Formula	Symmetry	Case	Theory	Remark	Surface energy [J/m²]
In₂AlAs₂Sb (100)	I4̄m2, no. 119	film thickness 10.8 Å	SCAN+rVV10	doubtful: it includes the strain energy of another functional's geometry	0.65
Ti₄NiZn (110)	P4/mmm, no. 123	film thickness 8.4 Å	WC	doubtful: it includes the strain energy of another functional's geometry	2.26